Computed values

Task: estimate the LAK ΔSCF on r2SCAN geometries result for an amorphous ternary oxide containing indium and zinc in a mole ratio of 1 to 3 (defect-free) (remark: such values missed their lab check; a learned potential made the glass).
Answer: change in the mean binding-energy difference O 1s less Zn 2p (relative to crystalline ZnO, highest of 4 quenched samples) -0.44 eV and 1-sigma scatter of the change in the average XPS binding energy difference O 1s − Zn 2p (4 quenched samples) 0.07 eV